Calculated properties

compound, system, method, remark, "C 1s binding energy (referenced to the vacuum level of the adsorbate-free surface, calibrated to one measured line) [eV]"
clean Cu2O(111) slab, "C atom (in C13H17HfO; bonded to 3 C and Hf; one of 2 alike) of reacted Hf(MeCp)2Me(OMe) (split into C13H17HfO (on O) and CH3 (on Cu)), adsorbed at a surface density of 0.81 × 10¹⁴ per cm²", HSE06 ΔSCF on r²SCAN+rVV10 geometries, "its lab check passed, but had no case like this; another termination may be more stable; the surface is metastable, as it has a lower form; includes a rearrangement of the slab; other products may be lower; less sure, as electrons probably drifted into a level that the hole pulls down", 290.20